trigonal Y2Sc3AlN6 (space group P3m1) by PBEsol -> ρ_calc 4.999 g/cm^3, average distance from each atom to its closest neighbor 2.249 Å, a-axis lattice constant 3.220 Å, lattice parameter c 15.68 Å, mean bond length between the Al site and its 6 nearest neighbours 2.166 Å
rhombohedral PbGe9 (space group R3m) by PBEsol -> ρ_calc 5.826 g/cm^3, average distance from each atom to its closest neighbor 2.484 Å, a-axis lattice constant 4.091 Å, lattice parameter c 50.78 Å, mean bond length between the Pb site and its 4 nearest neighbours 2.667 Å
rhombohedral Mg6PAs3 (space group R-3m) by PBEsol -> ρ_calc 2.916 g/cm^3, average distance from each atom to its closest neighbor 2.614 Å, a-axis lattice constant 8.591 Å, lattice parameter c 10.73 Å, mean bond length between the Mg site and its 4 nearest neighbours 2.649 Å
trigonal In2NAs (space group P3m1) by PBE -> ρ_calc 5.951 g/cm^3, average distance from each atom to its closest neighbor 2.350 Å, a-axis lattice constant 3.953 Å, lattice parameter c 13.14 Å, mean bond length between the N site and its 4 nearest neighbours 2.302 Å
CdZnNBr (space group R3m) by PBE+D3(BJ) -> ρ_calc 6.750 g/cm^3, average distance from each atom to its closest neighbor 2.384 Å, a-axis lattice constant 3.468 Å, lattice parameter c 19.26 Å, mean bond length between the Cd site and its 3 nearest neighbours 2.452 Å
trigonal CaCd2Zn5O8 (space group P3m1) by PBEsol -> ρ_calc 5.572 g/cm^3, average distance from each atom to its closest neighbor 2.009 Å, a-axis lattice constant 3.359 Å, lattice parameter c 21.95 Å, mean bond length between the Ca site and its 4 nearest neighbours 2.159 Å
tetragonal ZnCdO2 (space group P4/mmm) by PBEsol -> ρ_calc 7.590 g/cm^3, average distance from each atom to its closest neighbor 2.252 Å, a-axis lattice constant 3.192 Å, lattice parameter c 4.504 Å, mean bond length between the Zn site and its 6 nearest neighbours 2.256 Å
trigonal ZrSi3C2Ge2 (space group P3m1) by PBEsol -> ρ_calc 4.226 g/cm^3, average distance from each atom to its closest neighbor 2.140 Å, a-axis lattice constant 3.636 Å, lattice parameter c 11.84 Å, mean bond length between the Zr site and its 4 nearest neighbours 2.182 Å
monoclinic In2SnSiO7 (space group Cm) by PBEsol -> ρ_calc 5.532 g/cm^3, average distance from each atom to its closest neighbor 1.835 Å, a-axis lattice constant 6.563 Å, b 8.875 Å, lattice parameter c 5.124 Å, lattice parameter β (conventional cell) 100.8 degrees
hexagonal AgInPCl (space group P-6m2) by PBE -> ρ_calc 4.523 g/cm^3, average distance from each atom to its closest neighbor 2.696 Å, a-axis lattice constant 4.669 Å, lattice parameter c 5.621 Å, mean bond length between the Ag site and its 2 nearest neighbours 2.696 Å
trigonal NiRhAsBi (space group P3m1) by PBE -> ρ_calc 10.16 g/cm^3, average distance from each atom to its closest neighbor 2.566 Å, a-axis lattice constant 3.909 Å, lattice parameter c 5.503 Å, mean bond length between the Ni site and its 7 nearest neighbours 2.605 Å
trigonal In4SeS3 (space group P-3m1), P-3m1 order with 0% unlike pairs by r²SCAN+D3(BJ) -> ρ_calc 4.838 g/cm^3, average distance from each atom to its closest neighbor 2.552 Å, a-axis lattice constant 3.908 Å, lattice parameter c 32.93 Å
hexagonal tantalum disilicide by r²SCAN -> ρ_calc 9.095 g/cm^3, average distance from each atom to its closest neighbor 2.567 Å, a-axis lattice constant 4.783 Å, lattice parameter c 6.555 Å, mean bond length between the Ta site and its 10 nearest neighbours 2.699 Å [expt.: density = 9.07 g/cm³ (C40), a = 4.771, c = 6.551 Å (CrSi2 type)]
WHfCAl (space group R3m) by PBE -> ρ_calc 11.09 g/cm^3, average distance from each atom to its closest neighbor 2.331 Å, a-axis lattice constant 3.138 Å, lattice parameter c 21.14 Å, mean bond length between the Hf site and its 3 nearest neighbours 2.233 Å
tetragonal CaOsS3 (space group I4/mcm) by PBE -> ρ_calc 5.653 g/cm^3, average distance from each atom to its closest neighbor 2.499 Å, a-axis lattice constant 5.895 Å, lattice parameter c 11.04 Å, mean bond length between the S site and its 2 nearest neighbours 2.434 Å
B2 CoAl (space group Pm-3m) by PBE -> ρ_calc 6.155 g/cm^3, average distance from each atom to its closest neighbor 2.469 Å, a-axis lattice constant 2.851 Å, mean bond length between the Co site and its 8 nearest neighbours 2.469 Å [expt.: density = 6.14 g/cm³ (B2, from lattice parameters), a = 2.855 Å (CsCl type)]
tetragonal CdMnTe2 (space group P4/mmm) by PBEsol (remark: not the ground state) -> ρ_calc 7.013 g/cm^3, average distance from each atom to its closest neighbor 2.919 Å, a-axis lattice constant 4.128 Å, lattice parameter c 5.871 Å, mean bond length between the Mn site and its 6 nearest neighbours 2.924 Å
orthorhombic K4Bi3 (space group Cmcm) by PBE -> ρ_calc 4.180 g/cm^3, average distance from each atom to its closest neighbor 3.416 Å, a-axis lattice constant 5.560 Å, b 12.74 Å, lattice parameter c 17.57 Å, mean first-shell distance at the Bi site 3.004 Å
trigonal YLuO3 (space group P3m1) by PBE -> ρ_calc 7.833 g/cm^3, average distance from each atom to its closest neighbor 2.246 Å, a-axis lattice constant 3.618 Å, lattice parameter c 5.833 Å, mean bond length between the Y site and its 4 nearest neighbours 2.247 Å
orthorhombic RuPtCu2Al8 (space group C222) by PBE -> ρ_calc 5.693 g/cm^3, average distance from each atom to its closest neighbor 2.562 Å, a-axis lattice constant 5.061 Å, b 8.562 Å, lattice parameter c 8.603 Å, mean bond length between the Ru site and its 10 nearest neighbours 2.565 Å
trigonal selenium by PBE+D3(BJ) -> ρ_calc 5.367 g/cm^3, average distance from each atom to its closest neighbor 2.445 Å, a-axis lattice constant 4.060 Å, lattice parameter c 5.135 Å, shortest Se nearest-neighbor distance 2.445 Å [expt.: density = 4.81 g/cm³ (hexagonal chains, 298 K), a = 4.364, c = 4.959 Å (metallic, hexagonal A8, 298 K)]
trigonal Pb5Ge11 (space group P3m1) by r²SCAN -> ρ_calc 6.737 g/cm^3, average distance from each atom to its closest neighbor 2.585 Å, a-axis lattice constant 4.283 Å, lattice parameter c 28.47 Å, mean bond length between the Pb site and its 4 nearest neighbours 2.692 Å
cubic cobalt diselenide (space group Pa-3) by PBEsol -> ρ_calc 7.671 g/cm^3, average distance from each atom to its closest neighbor 2.368 Å, a-axis lattice constant 5.727 Å, mean bond length between the Se site and its 3 nearest neighbours 2.368 Å [expt.: density = 7.1618 g/cm³ (300 K), a = 5.859 Å]
lambda-manganese dioxide, -0.75% biaxial strain in the (001) plane by PBEsol -> ρ_calc 4.514 g/cm^3, average distance from each atom to its closest neighbor 1.895 Å, minimum first-shell coordination distance d_min of Mn 1.895 Å, distance from manganese to the furthest atom in its first coordination sphere 1.902 Å, out-of-plane strain normal to (001) 0.677 % [expt.: unstrained MnO2 (phase not stated): density = 5.03 g/cm³ (298 K)]
β-quartz germanium dioxide by PBEsol -> ρ_calc 3.530 g/cm^3, average distance from each atom to its closest neighbor 1.736 Å, a-axis lattice constant 5.378 Å, lattice parameter c 5.895 Å, shortest Ge nearest-neighbor distance 1.736 Å [expt.: GeO2 (tetragonal, P42/mnm): density = 6.239 g/cm³ (298 K)]
hexagonal WMoTe4 (space group P-6m2) by rVV10 -> ρ_calc 8.220 g/cm^3, average distance from each atom to its closest neighbor 2.767 Å, a-axis lattice constant 3.597 Å, lattice parameter c 14.24 Å, mean bond length between the Te site and its 3 nearest neighbours 2.767 Å
rhombohedral manganese sulfide (space group R-3m) by PBEsol -> ρ_calc 4.531 g/cm^3, average distance from each atom to its closest neighbor 2.517 Å, a-axis lattice constant 3.573 Å, lattice parameter c 8.653 Å, mean bond length between the Mn site and its 6 nearest neighbours 2.517 Å [expt.: MnS (rock salt, Fm-3m): density = 4.0546 g/cm³ (298 K, X-ray density)]
tetragonal Ca3ZrOsO7 (space group I4mm) by PBEsol -> ρ_calc 5.448 g/cm^3, average distance from each atom to its closest neighbor 2.089 Å, a-axis lattice constant 3.965 Å, lattice parameter c 19.92 Å, mean first-shell distance at the Ca site 2.711 Å
tetragonal Cs2GeSnI6 (space group P4/m) by PBEsol -> ρ_calc 4.733 g/cm^3, average distance from each atom to its closest neighbor 3.160 Å, a-axis lattice constant 8.370 Å, lattice parameter c 6.102 Å, mean bond length between the Ge site and its 6 nearest neighbours 2.969 Å
trigonal In2NP (space group P-3m1) by rev-vdW-DF2 -> ρ_calc 6.707 g/cm^3, average distance from each atom to its closest neighbor 2.507 Å, a-axis lattice constant 3.435 Å, lattice parameter c 6.654 Å, mean bond length between the In site and its 3 nearest neighbours 2.416 Å
Rb2CuSbCl6 (space group P-3m1) by PBEsol -> ρ_calc 3.500 g/cm^3, average distance from each atom to its closest neighbor 2.759 Å, a-axis lattice constant 7.170 Å, lattice parameter c 6.063 Å, mean bond length between the Sb site and its 6 nearest neighbours 2.635 Å
trigonal PtCu2Al6 (space group P-3m1) by PBEsol -> ρ_calc 5.498 g/cm^3, average distance from each atom to its closest neighbor 2.498 Å, a-axis lattice constant 4.086 Å, lattice parameter c 10.11 Å, mean bond length between the Pt site and its 8 nearest neighbours 2.542 Å